Computed values

DFT (r2SCAN) run on Au2SeSO8 (space group P-4) finished: energy of mixing from AuSO4 and AuSeO4 in the I-4 structure = 3.273 meV/atom